Calculated properties

Task: estimate the r²SCAN+rVV10 result for Ru 3-mer on clean Ge(100) reconstructed p(2×2) with buckled dimers (most stable isomer identified, with any surface reaction) (remark: this method missed its lab check; an atom lies within the surface; the lowest form lies wholly beneath the top layer; it reacts with the surface, and a lower structure may well be missing).
Answer: −E_form per atom of the adsorbed cluster, relative to isolated adatoms (positive = stable) -0.16 eV and formation energy per atom with respect to bulk metal 0.49 eV

Task: estimate the HSE result for a-Ga-Zn-O (Ga:Zn = 1:1) containing an F_i defect (mean over 4 sites with 3 Zn around the defect's anion, Fermi level at the conduction band minimum, against ½F2) (remark: a learned potential made the glass; not checked against measurements).
Answer: defect formation energy E^f[X^q] for q = -1 -3.67 eV

Task: estimate the HSE result for S_N–Ge_Al in 2H-AlN (charge -1, spin 1/2, about Cs symmetry, nucleus: N with 4 Al at 1.86 to 1.91 Å, 3.16 Å from the atom with the most spin).
Answer: isotropic part of the nitrogen-14 hyperfine tensor 18.9 MHz, ¹⁴N anisotropic hyperfine constant b (A∥ = a + 2b) 1.52 MHz, ¹⁴N nuclear quadrupole coupling constant -0.28 MHz, η_EFG 0.44, ∫(ρ↑ − ρ↓) dV over the atom's Voronoi cell 0.042 electrons and s contribution to the site's PAW-sphere spin magnetisation 0.006 electrons

Task: estimate the HSE06 on r²SCAN geometries result for an In atom (bonded to 6 O; to 5 O without the defect; 3.79 Å from the defect) at interstitial H (charge -1; as H on metal; nearest metals In at 1.7 Å, In at 3.0 Å, Ga at 3.1 Å, Ga at 3.3 Å and Ga at 3.6 Å) in amorphous In-Ga-Zn oxide (In:Ga:Zn = 2:3:1) (remark: such values missed their lab check, which had only other elements; a learned potential made the glass; usually not the lowest form at this charge).
Answer: indium-115 quadrupolar coupling C_Q -332 MHz

Q: What does rev-vdW-DF2 give for an ordered monolayer of the phosphonic acid C12H11O3P (R-PO(OH)2 → RPO3H* + ½ H2, R = biphenyl-4-yl) on pristine Rh(111) (remark: this kind of calculation missed its lab check)?
A: The most stable coverage by energy per molecule (among 3.22, 4.02 and 4.6) is 4.02 molecules/nm².

Task: estimate the r²SCAN result for Fe on Ga's site next to Si on Ga's site in wurtzite GaN [P63mc] (in its lowest form at each charge) (remark: not checked against measurements).
Answer: V_rel (q = 0) -2.8 Å3, strain derivative of the formation energy in charge state 0 under tensile biaxial strain in the (001) plane 43 meV/%, minimum ∂E_form/∂ε over orientations, uniaxial tension along [100] with lateral relaxation, charge state 0 -3 meV/% and maximum ∂E_form/∂ε over orientations, uniaxial tension along [100] with lateral relaxation, charge state 0 28 meV/%

Q: What does rev-vdW-DF2 give for the reaction 13 Al(CH3CH(CH2)CH3)3(g) + 9 Cu(P(CH3)3)Cp(g) → Cu9Al4(s) + 9 Al(CH3CH(CH2)CH3)2Cp(g) + 21 CH3C(CH2)CH3(g) + 9 P(CH3)3(g) + 21/2 H2(g) (remark: this method missed its lab check, putting depositions too far uphill)?
A: The electronic reaction energy ΔE_r is 5.80 eV, the reaction free energy at 200 °C with each gas at 1 bar is -16.22 eV, the reaction free energy at 300 °C with each gas at 1 bar is -20.11 eV and the reaction free energy at 400 °C with each gas at 1 bar is -24.01 eV.

Task: estimate the optB88-vdW//rev-vdW-DF2 result for Ti(N(CH3)2)2Cl2 adsorbed on Si-terminated C54-TiSi2(111) precovered with 8.8 Si per nm² (1.82 nm² cell) (remark: the same calculation in rev-vdW-DF2 missed its lab check on clean surfaces; the search may have missed a lower arrangement of the layer).
Answer: E_ad (negative = bound) -1.02 eV

Q: What does r²SCAN+rVV10 give for the reaction N-SiH(NMe2)2* + NH3 + NH3 → N-SiH(NH2)(NMe2)* + HNMe2 + NH3 (co-reactant's ligand exchange; following N-H* + SiH(NMe2)3 → N-SiH(NMe2)2* + HNMe2; the grafted Si is bonded to one NH of the surface) on NH₂/NH-terminated β-Si₃N₄(0001) (6.0 and 6.0 nm⁻², respectively) (cell area 1.50 nm²) (remark: charges from the smooth valence density)?
A: The Bader partial charge q of the Si reaction center in the transition state is 3.03 e.

Q: What does GGA-PBEsol give for the band of the C-C stretch of CH bonded to two C and Ru (mixed with the C-C stretch of CH2 bonded to two C; bend of CH bonded to two C and Ru; the higher in wavenumber of 2 such; 2 modes per cell) at the reacting site after the step Ru(EtCp)2 → C14H17Ru* + H* (Ru(EtCp)2 dissociates at a C-H bond of an ethyl's CH3) on bare Ir(111) surface (1.0 nm² surface cell) (remark: not checked against measurements; the product may have lower forms)?
A: The infrared intensity per cell for polarization perpendicular to the surface is 2.7 km/mol.

Task: estimate the r²SCAN+rVV10 result for the reaction P-O + CH3OH → P-OCH3 + H-O of one molecule with one P-O bond in phosphosilicate glass with one P to eight Si (modelled as Si32P4O74) (at one 1.56 Å bond picked as typical, with the attacked P bonded to 4 O, and the leaving O to 1 P and 1 Si at an angle of 124° to the bond, with the molecule beside it, before it reacts) (remark: the glass is a bond-switching model).
Answer: distance between the attacked P and the leaving O 1.55 Å, separation between the P under attack and the incoming molecule's O 3.46 Å, distance d(O–H) between the molecule's O and the H being transferred 0.97 Å and O(leaving)–H(transferred) distance 3.57 Å

Q: What does PBEsol ΔSCF on r²SCAN+rVV10 geometries give for a Cl atom (bonded to 2 F, and to O of the surface) of intact adsorbed ClF3 on amorphous HfO2 with 6.7 F per nm² (coverage 0.84 per nm²) (remark: not checked against measurements; one small patch, and a learned potential made the glass; the surface is metastable, as it has a lower form; partly dissociated, with a bond stretched by over 18%; at best metastable, as a reacted form is lower; less sure, as electrons probably drifted into a level that the hole pulls down)?
A: The Cl 2p3/2 core-level shift with respect to Cl bound to 3 F atoms in gaseous ClF₃ is -3.16 eV.

Task: estimate the r²SCAN result for an O atom (bonded to 4 In; 3.35 Å from the defect) at interstitial H (charge -1; as H on metal; nearest metals In at 1.9 Å, In at 1.9 Å, In at 3.2 Å, In at 3.2 Å and In at 3.5 Å) in non-crystalline In-Zn oxide of metal composition In:Zn = 5:1 (remark: not checked against measurements; a learned potential made the glass; usually not the lowest form at this charge; includes a lasting rearrangement of the glass; without the cell's charged background, about 0.2 eV higher per unit of positive charge; with the core hole its sign may differ).
Answer: initial-state O 1s core-level binding energy shift relative to the O average in the defect-free film 0.13 eV and initial-state contribution to the O 1s binding energy shift, referenced to the same atom with no defect present -0.22 eV

Task: estimate the GGA-PBEsol result for MoP [P6̄m2] (WC-type, uniaxial tension along [0001], other stress components relaxed).
Answer: true stress at 15% tensile strain 31.6 GPa

Q: What does r²SCAN ΔSCF on r²SCAN+rVV10 geometries give for an O atom (in C5MoO5; bonded to C; one of 2 alike) of reacted Mo(CO)6 (split into C5MoO5 (on Ni) and CO (on Ni)) on pristine Ni(111) (areal coverage of 1.20 per square nanometer) (remark: its lab check passed, but had no case like this; other products may be lower; a charge-transfer final state, so the main line may lie higher)?
A: The binding energy of the O 1s photoemission line (zero at the Fermi level, calibrated using one measured line) is 532.27 eV.

Task: estimate the GGA-PBEsol result for the close-packed step with a square microfacet (A-step) on the Ti termination of the (111) surface of TiN [Fm3̄m] ((223) vicinal, 12.0 Å terraces, step height 1 layer, no reconstruction, minimum-energy edge termination (PBEsol, midpoint μ), min. CN = 3 at N, N excess 1.3 atoms/period vs bulk + terraces, mean of Ti sites with CN = 3 (r_cut = 2.53 Å)).
Answer: outward relaxation perpendicular to the vicinal surface relative to the bulk-terminated position -0.14 Å, mean signed deviation of bond lengths from their bulk values -4.8 % and occupied d-band center relative to the Fermi level -2.62 eV

Task: estimate the LAK on r²SCAN geometries result for an O atom (bonded to 3 In and 1 Zn; 3.10 Å from the defect) at an O vacancy holding one H (charge -1; as H on metal; the missing O was bonded to 4 Zn; nearest metals Zn at 1.8 Å, Zn at 1.8 Å, Zn at 2.0 Å, Zn at 2.1 Å and Zn at 2.9 Å) in non-crystalline In-Zn oxide of metal composition In:Zn = 1:2 (remark: such values missed their lab check; a learned potential made the glass; it may ionize in a larger cell; metals trap two of the electrons, and in HSE06 such forms are almost never as stable as charge +1).
Answer: oxygen-17 quadrupolar coupling C_Q 1.56 MHz

Task: estimate the PBEsol ΔSCF on r²SCAN geometries result for an O atom (bonded to 3 Hf at 2.00 to 2.15 Å; 2.8 Å from the defect's centre; 3.1 Å into the amorphous HfO2 from the electrode's outer plane) at interstitial N (0.9 Å outside the electrode's outer plane) in a stack of amorphous HfO₂ MIM capacitor with Pt(111) electrodes (remark: atoms' shifts narrowly missed their lab check; one small model of the interface; the stack has a lower, rebuilt form; the oxide's binding energies are probably too high).
Answer: O 1s CEBE (zero at E_F, scale calibrated to one measured line) 529.52 eV

Task: estimate the LAK on r²SCAN geometries result for a Ga atom (bonded to 5 O; to 4 O without the defect; 2.50 Å from the defect) at an O vacancy (charge +2; the missing O was bonded to 2 In and 1 Ga; nearest metals In at 2.0 Å, Ga at 2.1 Å, Ga at 2.5 Å, In at 2.7 Å and Ga at 3.3 Å) in InGaZnO₄ quenched into the amorphous state at 3 K ps⁻¹ (remark: such values missed their lab check; a learned potential made the glass; the sign means little, as η is near 1).
Answer: nuclear quadrupole coupling constant C_Q of ⁷¹Ga 17.7 MHz

Q: What does transition-state theory on RPBE with PBEsol's prefactor give for a single Zn adatom at a type-A step edge (square microfacet) of Pd(111) (remark: the same calculation in r2SCAN+rVV10 missed its lab check on barriers; the slab's magnetism may be an artefact)?
A: The terrace diffusion hop rate per path at 25 °C is 3.4e+10 s⁻¹ and the terrace diffusion hop rate per path at 100 °C is 7.8e+10 s⁻¹.

Q: What does r²SCAN give for Ir_i in amorphous Ta₃₆Si₁₄N₅₀ (geometry-optimized from the largest cavities, site average) (remark: this method missed its lab check; a learned potential made the glass; the glass settled further at some sites; an estimate, as the glass settled further at some sites; single hops understate the barrier to diffusion)?
A: The transition-state solution energy for the easiest hop, relative to bulk iridium is 2.20 eV.

Task: estimate the ωB97M(2)//PBE0-D3(BJ) result for the gas-phase reaction cyclo[CH2CH2CHCHCHCHCHCH] → cyclo[CH2CHCHCHCHCHCHCH] + H.
Answer: reaction enthalpy Δ_rH at T = 298 K 246.0 kJ mol⁻¹

Task: estimate the r²SCAN+rVV10 result for the band of the O-H stretch of OH bonded to Hf (the 3rd highest in wavenumber of 3 such; one mode per cell) at the reacting site before the step Hf-O-H* + SiH(NMe2)3 → Hf-O-SiH(NMe2)2* + HNMe2 (earlier: HfCl4 binds at O-H and loses Cl as HCl, then H2O replaces the grafted group's Cl with OH, releasing HCl (three times)) on α-cristobalite SiO2(101) with 4.9 single silanols per nm² (1.6 nm² cell) (remark: such values missed their lab check in r2SCAN+rVV10).
Answer: vibrational frequency in the harmonic approximation 3807 cm⁻¹, anharmonic frequency (Morse estimate) 3623 cm⁻¹ and harmonic band position after H → D exchange 2771 cm⁻¹

Q: What does r²SCAN give for H interstitial in amorphous In-Ga-Mg-O (In:Ga:Mg = 1:1:1) (charge -1, as a hydroxyl whose O is bonded to Ga at 2.05 Å, Mg at 2.06 Å, Mg at 2.29 Å, In at 2.47 Å, with the next O 2.03 Å from H) (remark: a learned potential made the glass; this method's wavenumbers just missed their lab check)?
A: The O-H stretching mode frequency (harmonic) is 3601 cm⁻¹, the O-H bond length is 0.971 Å and the Bader atomic charge of H is 0.59 e.

Q: What does ωB97X-D3(BJ) give for the transition state of the gas-phase ligand exchange SiH2I2 + SiH(CH3)3 → SiH3I + SiI(CH3)3 (singlet path)?
A: The absolute value of the imaginary frequency is 151 cm⁻¹, the length of the additional Si–Si bond between the two reactants is 3.02 Å, the Si–Si Mayer bond order (additional bond between the reactants) is 0.18 and the sum of Hirshfeld charges on the atoms of the first reactant is -0.23 e.

Q: What does transition-state theory with Eckart tunneling on ωB97M-V//ωB97X-D3(BJ) give for the gas-phase protolysis MoHCp(CO)3 + N2H4 → Mo(NH2NH)Cp(CO)3 + H2 (remark: this method missed its lab check on rates; part of the path wasn't followed, so the barrier may be higher)?
A: The decadic logarithm of the fraction of reactive collisions in the infinite-pressure limit at 100 °C is -39.2, the decadic logarithm of the fraction of reactive collisions in the infinite-pressure limit at 200 °C is -32.0, the decadic logarithm of the fraction of reactive collisions in the infinite-pressure limit at 300 °C is -27.2 and the decadic logarithm of the fraction of reactive collisions in the infinite-pressure limit at 400 °C is -23.8.

Task: estimate the LAK on r²SCAN geometries result for a Zn atom (bonded to 5 O at 1.92 to 2.28 Å) in amorphous In-Ga-Zn-O (In:Ga:Zn = 4:1:1) (defect-free, melt-quenched sample 6) (remark: such values missed their lab check; a learned potential made the glass).
Answer: C_Q (e²qQ/h) of ⁶⁷Zn -24.9 MHz

Q: What does GGA-PBEsol give for N_S–N_S in molybdenite (MoS₂) [P6₃/mmc] (2H polytype, at the measured lattice, charge 0, D3h symmetry, local vibrational mode: the 3rd highest of 4, 2-fold degenerate) (remark: the structure may be metastable in r2SCAN)?
A: The vibrational frequency in the harmonic approximation is 653 cm⁻¹.

Q: What does r²SCAN give for an O vacancy with 2 H atoms added near the interface between amorphous Al₂O₃ and β-Ga₂O₃(2̄01) (3.3 Å on the β-Ga₂O₃ side of interface 1) (remark: one site in one model; its depth differs with its charge; this method missed its lab check)?
A: The length of the O-H bond, charge +2 is 0.977 Å, the oxygen–hydrogen harmonic stretching wavenumber, charge state +2 is 3547 cm⁻¹, the anharmonic O-H stretch LVM frequency, charge state +2 is 3338 cm⁻¹, the harmonic O-D stretching-mode wavenumber in the +2 charge state is 2582 cm⁻¹ and the anharmonic O-D stretch wavenumber at charge state +2 is 2471 cm⁻¹.

Task: estimate the HSE result for Ta_Hf–Al_Zr in ZrHfO₄ [Pc] (ordered phase of the alloy, minimum-energy defect configuration at each q) (remark: not checked against measurements).
Answer: V_rel (q = 0) -6.2 Å3, strain derivative of the formation energy in charge state 0 under tensile biaxial strain in the (001) plane 111 meV/% and strain coefficient of the formation energy for uniaxial stress along [100], tension positive, charge state q = 0 -19 meV/%

Task: estimate the rev-vdW-DF2 result for the reaction MoF3* → MoF2* + F* on Si-terminated hexagonal MoSi2(10-11) (remark: the saddle has no imaginary mode on a rigid slab; the path may not begin at the reactant's pose).
Answer: q_Bader(ads) at the TS -1.40 e

Q: What does r²SCAN give for Ag [Fm3̄m] (under (111)[11̄0] shear, all other stress components relaxed)?
A: The relative volume change at 17.5% shear strain is 0.6 %.